compound; space group; method; remark; enthalpy of formation [eV atom⁻¹]
LaY₂NO₂; P3̄m1, #164; MACE-MPA-0 (machine-learned potential); -; -2.6
AgCu₃In₂; P3m1, #156; DFT (r2SCAN); -; 0.2
CsSrInBr₆; P312, #149; optB88-vdW; doubtful: it relaxed to a cell whose proportions differ from the given one's by over 8%; -1.8
Ga₂Al₅P₄Bi₃; R3m, #160; hybrid DFT (HSE06); doubtful: it includes the strain energy of another functional's geometry; -0.3
tetradymite-type Sb₂SeTe₂; R3̄m, #166; optPBE-vdW; -; -0.2
InGa₅BAs₇; R3m, #160; r²SCAN+rVV10+SOC; -; -0.3
YMnSi; P4/nmm, #129; r²SCAN+D3(BJ); -; -0.7
BiTaSe₄; I4₁/a, #88; DFT (PBEsol); -; -0.3